{"compound": "monoclinic BaSrBi4O12", "space_group": "C2/m", "method": "r²SCAN", "density [g/cm³]": 6.864, "mean distance to the nearest neighbour [Å]": 2.169, "lattice constant a [Å]": 12.46, "lattice constant b [Å]": 9.713, "lattice constant c [Å]": 5.604, "β of the conventional cell [°]": 116.7}
{"compound": "orthorhombic KNa3O2", "space_group": "Imma", "method": "HSE06", "density [g/cm³]": 2.091, "mean distance to the nearest neighbour [Å]": 2.337, "lattice constant a [Å]": 7.332, "lattice constant b [Å]": 7.399, "lattice constant c [Å]": 8.199, "mean distance from K to its 3 nearest neighbours [Å]": 2.573}
{"compound": "rhombohedral Pd6Ga6AlCd2", "space_group": "R-3", "method": "r²SCAN", "density [g/cm³]": 8.473, "mean distance to the nearest neighbour [Å]": 2.529, "lattice constant a [Å]": 7.605, "lattice constant c [Å]": 15.36, "mean distance from Al to its 6 nearest neighbours [Å]": 2.548, "mean distance from Cd to its 6 nearest neighbours [Å]": 2.730}
{"compound": "monoclinic NiPd3Pt4Sn4", "space_group": "Cm", "method": "r²SCAN", "density [g/cm³]": 13.15, "mean distance to the nearest neighbour [Å]": 2.644, "lattice constant a [Å]": 8.124, "lattice constant b [Å]": 7.796, "lattice constant c [Å]": 7.186, "β of the conventional cell [°]": 115.0}
{"compound": "orthorhombic ScInZnN", "space_group": "Cmcm", "method": "r²SCAN", "density [g/cm³]": 5.859, "mean distance to the nearest neighbour [Å]": 2.428, "lattice constant a [Å]": 3.526, "lattice constant b [Å]": 17.78, "lattice constant c [Å]": 4.324, "mean distance from Sc to its 2 nearest neighbours [Å]": 2.124}
{"compound": "tetragonal Ca12Sn3SiO4", "space_group": "P4/mmm", "method": "r²SCAN", "density [g/cm³]": 3.492, "mean distance to the nearest neighbour [Å]": 2.592, "lattice constant a [Å]": 6.784, "lattice constant c [Å]": 9.600, "mean distance from Si to its 12 nearest neighbours [Å]": 3.370, "mean distance from Sn to its 12 nearest neighbours [Å]": 3.400}
{"compound": "monoclinic Ca2Pd2SnGe3", "space_group": "Cm", "method": "r²SCAN", "density [g/cm³]": 6.464, "mean distance to the nearest neighbour [Å]": 2.737, "lattice constant a [Å]": 10.78, "lattice constant b [Å]": 4.382, "lattice constant c [Å]": 6.849, "β of the conventional cell [°]": 91.43}
{"compound": "monoclinic IrRh5Co8", "space_group": "C2", "method": "PBEsol", "density [g/cm³]": 11.72, "mean distance to the nearest neighbour [Å]": 2.475, "lattice constant a [Å]": 4.411, "lattice constant b [Å]": 18.02, "lattice constant c [Å]": 4.411, "β of the conventional cell [°]": 107.9}